Computed values

4-layer stack of InSe in AbbA BccB CaaC AccA stacking, sites labeled bottom to top, uppercase for anions and lowercase for cations by r²SCAN+rVV10 (remark: not checked against measurements) => layer 1 contribution to the CBM (layers counted from the bottom) 19 %, layer 2 contribution to the CBM (layers counted from the bottom) 30 %, layer 3 contribution to the CBM (layers counted from the bottom) 31 %, layer 4 contribution to the CBM (layers counted from the bottom) 20 %
Al(Me-amd)I2 adsorbed on Al/Sc-terminated Al₃Sc(111), Me-amd: N,N'-dimethylacetamidinate by rev-vdW-DF2 (remark: an adsorbate has partly split; some starts fell apart, so it may be short-lived) => shortest bond from adsorbate Al to surface Al 2.82 Å, closest Al(ads)–Sc(surf) contact 2.98 Å, closest N(ads)–Sc(surf) contact 2.42 Å, closest I(ads)–Sc(surf) contact 2.95 Å, closest I(ads)–Al(surf) contact 2.96 Å, longest aluminum-nitrogen bond length in the adsorbate 2.00 Å
gaseous BCl(OEt), name: chloro(ethoxo)boron by ωB97M-V//ωB97X-D3(BJ) => Cl 3p weight in the excess-electron MO of the fragmented anion 97 %, √⟨r²⟩ for the orbital holding the added electron in the fragmented anion 1.3 Å
isolated Ga⁰–In⁰ atom pair, pair energy minus the sum of the isolated-atom energies, lowest state found by scalar-relativistic ωB97M-V (remark: not checked against measurements) => V(r = 1.3 Å) 43.71 eV, V(r = 1.4 Å) 28.27 eV, V(r = 1.5 Å) 18.35 eV, V(r = 1.6 Å) 11.85 eV, V(r = 1.8 Å) 4.595 eV, V(r = 2 Å) 1.286 eV
Hf₀.₅Zr₀.₅O₂ in space group Pca2₁ (No. 29), (101) film, εxx = εyy = -1%, single SQS cell (Hf₁₆Zr₁₆O₆₄) by PBEsol (remark: not checked against measurements) => a-axis lattice constant 5.241 Å, b-axis lattice constant 4.984 Å, unit-cell parameter c 5.052 Å
Mo(110), with half a layer of O in threefold hollows (2×1), O atom (bonded to C) of intact adsorbed CO, coverage 0.89 per nm² by r²SCAN on r²SCAN+rVV10 geometries => O Bader charge (ground state) -1.10 e, net Bader charge of the core-ionized oxygen atom, core-hole charge included -0.73 e, adsorbate Bader electron gain in the core-hole state (overstates charge transfer) 0.97
otherwise clean 2×1-reconstructed Si(001) with one C atom at the closest like top site that shares no bond with the site, reaction SiH2Cl* → SiH2* + Cl* (decomposition of an adsorbed fragment; the group's Cl moves to a surface Si atom that is three or more bonds from its site, and its Si atom bonds to a surface Si atom that is two bonds from its site) at the two atoms of one dimer (Si-SiH2Cl and Si-Cl), 2.36 nm² supercell by r²SCAN+rVV10 (remark: this method missed its lab check on barriers; a state with two lone dangling bonds may have a lower, spin-polarized form) => forward activation energy 0.61 eV, reverse barrier 1.26 eV
amorphous In-Ga-Zn oxide (In:Ga:Zn = 10:1:1), In atom (bonded to 6 O at 2.03 to 2.64 Å), defect-free, quenched sample 3 by LAK on r²SCAN geometries (remark: such values missed their lab check, which had only other elements; a learned potential made the glass) => C_Q(¹¹⁵In) -272 MHz
Si(100)-(2×1), with one Cl on each dimer atom, surface Cl atom (bonded to Ga of the adsorbate; 3.0 Å above the adsorbate-free surface's top heavy atom) beside reacted GaEt3 (split into C4H10ClGa (with Cl from the slab, with no bond to the surface) and C2H5 (on Si)), coverage 0.85 per nm² by PBEsol ΔSCF on r²SCAN+rVV10 geometries (remark: its lab check passed, but had no case like this; other products may be lower) => Cl 2p3/2 core ionization energy (relative to the vacuum level of the surface with no adsorbate, calibrated using one experimental peak) 203.53 eV
Ti(OMe)4 adsorbed on bare CoSi2(111), ending in a Si-Co-Si trilayer, undissociated, 0.91 molecules/nm² by rev-vdW-DF2 => shortest bond length between an Ti atom of the adsorbate and an Co atom of the surface 2.51 Å
LiTaO3 (space group R3c), LiNbO3-type structure, in biaxial tension in (10-10), equal strains in the plane, free along its normal by r2SCAN => initial slope of the equibiaxial stress–strain curve 314 GPa
NTa₂ (space group P-31m), Cu diffusion by exchange with a vacancy, Ta-site substitutional–vacancy pair, vacancy also on the Ta site by HSE06 on r²SCAN geometries (remark: not checked against measurements; a hybrid on so coarse a k-mesh is unreliable in a metal; activation energies built on it missed their lab check) => Em in the (001) plane 3.47 eV
decomposition of surface-bound CHOH to surface-bound COH and hydrogen adatom on Ir(111) by harmonic transition-state theory on r²SCAN+rVV10//rev-vdW-DF2 (remark: the same calculation in rev-vdW-DF2 missed its lab check on barriers) => log₁₀ of the forward rate constant kf (s⁻¹) at 200 °C 9.4, log₁₀ of the forward rate constant kf (s⁻¹) at 300 °C 9.9, log₁₀ of the forward rate constant kf (s⁻¹) at 400 °C 10.2, log₁₀(k_−1/s⁻¹), reverse step, per site with θ = 1 for each reacting adsorbate, T = 300 °C 2.2
the gas-phase dissociative electron attachment e⁻ + Ta(NtBu)(NH2)2 → Ta(NtBu)(NH2) + NH2⁻ by B2GP-PLYP-D3(BJ)//ωB97X-D3(BJ) (remark: not checked against measurements; spin-contaminated) => reaction threshold energy from thermochemistry at 0 K 3.92 eV
La in place of Al at the 180° domain wall on (10-10) in wurtzite AlN, the zigzag inversion boundary IDB*, charge 0, one defect per 93 Å² of wall by r²SCAN on r²SCAN+rVV10 geometries (remark: not checked against measurements) => magnitude of ΔE between the domains on either side of the wall 0.000 eV
elementary step SiHBr₂* + * → SiBr₂* + H* on tetragonal MoSi₂(112) with Si termination by optB88-vdW//rev-vdW-DF2 (remark: not checked against measurements) => reaction energy for separately adsorbed reactants and products -0.22 eV
non-crystalline InGaZnO₄, Zn atom (bonded to 4 O; 2.81 Å from the defect) at an O vacancy holding one H (charge +1; as H on metal; the missing O was bonded to 1 In, 1 Ga and 1 Zn; nearest metals Ga at 1.7 Å, Zn at 2.1 Å, In at 2.3 Å, Zn at 2.8 Å and Zn at 3.0 Å) by LAK on r²SCAN geometries (remark: such values missed their lab check; a learned potential made the glass) => nuclear quadrupole coupling constant C_Q of ⁶⁷Zn -17.3 MHz
beta-N₄Si₃, B atom occupying a Si lattice site (B_Si), spin-1/2 center with charge 0, near-Cs symmetry by PBEsol on HSE06 geometries => total spin population on the B atoms -0.01 electrons, total spin population on the N atoms 1.00 electrons, total spin population on the Si atoms 0.01 electrons
bare Cu(111) versus methylated amorphous SiO₂ (SiOCH model) with 2.8 Si-CH₃ per nm² and 1.4 OH per nm², initial uptake of Si2Cl6 with no inhibitor, P_prec = 10 Pa by transition-state theory on r²SCAN+rVV10 (no better than guessing on published processes) (remark: this method missed its lab check on sticking probabilities; first steps on ideal surfaces, not a film's selectivity; one patch of a glass that a learned potential made; the slab may have a lower form; this approach missed its lab check on selectivity; uptake on Cu(111) may be too low) => log10 of the uptake rate ratio of Cu(111) to SiOCH at 250 °C 4.2, log10 of the uptake rate ratio of Cu(111) to SiOCH at 400 °C 3.6, log10 of the uptake rate ratio of Cu(111) to SiOCH at 550 °C 3.0
the gas-phase dissociative ionization e⁻ + SiH3(NCO) → SiH3⁺ + NCO + 2 e⁻ by PBE0-D3(BJ)//ωB97X-D3(BJ) (remark: not checked against measurements) => reaction threshold energy from thermochemistry at 0 K 13.07 eV
atomic oxygen on the bare IrO₂(110) surface, at an adsorbate coverage of 0.83 per square nanometre by r²SCAN+rVV10 (remark: the thin slab distorts) => sum of the net atomic Bader charges over the adsorbate -0.53 e, work function shift upon adsorption 0.33 eV, absolute net spin population of the adsorbate from Hirshfeld analysis 0.82 μB
ZnO (wurtzite), Be content 8.33% of cation sites, unstressed, disorder represented by a single Zn₄₄Be₄O₄₈ quasirandom cell by LDA (remark: not checked against measurements) => static relative permittivity εr normal to c at constant strain 9.05, low-frequency dielectric constant for E ∥ c, clamped cell 9.81
surface reaction CC(O)O_ads → CO₂_ads + C_ads over Cu(111) by rev-vdW-DF2 => stretched C–C distance of the dissociating bond in the transition state 2.13 Å, modulus of the imaginary harmonic frequency of the transition structure on a rigid slab 329 cm⁻¹, net adsorbate charge at the transition state from Bader analysis -0.84 e, ZPE(TS) − ZPE(reactant state) -0.04 eV
Au (space group Fm-3m), in tension along [111], other stresses relaxed by r2SCAN (remark: not checked against measurements; in r2SCAN an instability sets in before the peak) => engineering strain corresponding to the ideal tensile strength 16.7 %